Formula & Case & Method & Remark & Enthalpy at 298 K with respect to the infinitely separated reactants [kJ mol⁻¹] \\
\hline
RhH(CH2CHCH2)2···CH2CHCH2SiH2SiH3 product complex formed by gas-phase ligand exchange between Rh(CH2CHCH2)3 and Si2H6 & singlet & ωB97M-V//ωB97X-D3(BJ) & not checked against measurements & -26.2 \\
reactant complex of the gas-phase ligand exchange RhCp(CO)2 + AlH3 → RhH(CO)2 + AlH2Cp & singlet & PW6B95-D3(BJ)//ωB97X-D3(BJ) & not checked against measurements & -68.3 \\
the reactant complex of the gas-phase oxidative addition Mo(CH2CHCH2)Cp(CO) + HCl → MoH(CH2CHCH2)CpCl(CO) & singlet & r2SCAN-D4//ωB97X-D3(BJ) & not checked against measurements & -55.6 \\
pre-reactive complex of MoO2F2 and CH3OH in their gas-phase addition to form Mo(OHCH2O)(OH)F2 & singlet & PBE0-D3(BJ)//ωB97X-D3(BJ) & not checked against measurements & -55.2 \\
pre-reaction complex of the gas-phase ligand exchange TaF5 + Al(C2H5)3 → Ta(C2H5)F4 + Al(C2H5)2F & singlet & ωB97M-V//ωB97X-D3(BJ) & not checked against measurements & -50.1 \\
reactant complex of the gas-phase reaction MoH2Cp2 + Si(OH)4 → MoH2(OSi(OH)3)Cp + CpH & singlet; second reactant: a molecular model of a silanol, in a model with no Si-H; surface modeled: silica & r2SCAN-D4//ωB97X-D3(BJ) & not checked against measurements & -38.4 \\
intermediate of the gas-phase ligand exchange ScCp2Cl + AlH3 → ScHCp2 + AlH2Cl & singlet, with both the old and the new bonds & PBE0-D3(BJ)//ωB97X-D3(BJ) & not checked against measurements & -162.3 \\
the reactant complex of the gas-phase oxidative addition Rh(acac) + NH3 → RhH(acac)(NH2) & triplet; acac: acetylacetonate & r2SCAN-D4//ωB97X-D3(BJ) & not checked against measurements; a ground state's spin is unsure & -120.6 \\